DFT results

formula & symmetry & method & result \\
\hline
monoclinic W3MoS5Te3 & Pm & rev-vdW-DF2 & mean distance from Te to its 3 nearest neighbours 2.731 Å \\
monoclinic LiZnPTe2Se2 & C2 & DFT-PBEsol & mean distance from Te to its 3 nearest neighbours 2.620 Å; mean distance from Se to its 3 nearest neighbours 2.410 Å \\
monoclinic SnGe7Se5Te2S & Pm & rev-vdW-DF2 & mean distance from Te to its 3 nearest neighbours 2.844 Å; mean distance from S to its 3 nearest neighbours 2.498 Å \\
orthorhombic Cs2Y2Cd2TeSe5 & Amm2 & DFT-PBE & mean distance from Te to its 3 nearest neighbours 2.950 Å \\